{"formula": "the aqueous oxidation of the Ge-Ge bond of Ge(GeH3)F2-GeH3 (a cluster model of germanium) by peracetic acid", "case": "3 further explicit waters, etchant at 1 mol/L, multistep oxidation", "xc": "B3LYP-D4/C-PCM", "remark": "this method missed its lab check; ωB97M-V's barriers for Ge and SiGe are far above those from measured etch rates", "ΔG at 25 °C from the lower to the upper of the two points defining the ωB97M-V barrier [kJ/mol]": 89.9}
{"formula": "Si(OSiH3)3–CH3 + F⁻(aq) (Si–C cleavage, low-k OSG cluster model)", "case": "3 further explicit waters, etchant at 1 mol/L, associative path", "xc": "B3LYP-D4/C-PCM", "remark": "this method missed its lab check; B3LYP-D4 and ωB97M-V disagree, so the saddle may be misplaced", "ΔG at 25 °C from the lower to the upper of the two points defining the ωB97M-V barrier [kJ/mol]": 229.9}
{"formula": "the aqueous cleavage of the Si-O bond of SiF2-O in the ring SiF2O(SiH2O)2 (a cluster model of strained SiO2) by HF with H3O⁺", "case": "3 further explicit waters, etchant at 1 mol/L, its parts already together, associative path", "xc": "B3LYP-D4/C-PCM", "remark": "this method missed its lab check", "ΔG at 25 °C from the lower to the upper of the two points defining the ωB97M-V barrier [kJ/mol]": 58.6}
{"formula": "breaking of the germanium-germanium bond in GeH(GeH3)F-GeH3 (a molecular model of germanium) by the OH⁻ ion in water", "case": "3 further explicit waters, etchant at 1 mol/L, associative path", "xc": "B3LYP-D4/C-PCM", "remark": "this method missed its lab check; ωB97M-V's barriers for Ge and SiGe are far above those from measured etch rates", "ΔG at 25 °C from the lower to the upper of the two points defining the ωB97M-V barrier [kJ/mol]": 82.5}